First-principles data

At the binary-encounter-Bethe (BEB) theory on G0W0 levels//ωB97X-D3(BJ) level, gaseous BH(NHMe)2 (name: bis(methylamino)borane) (remark: this method missed its lab check) shows a peak total electron-impact ionization cross section of 13.6 Å².